[PBEsol+D3(BJ)] CaMgCd2Cl8 (calcium magnesium cadmium chloride) (P2/m, #10), shear strain of +2.25% between the [010] and [100] directions: computed smallest direct gap = 3.664 eV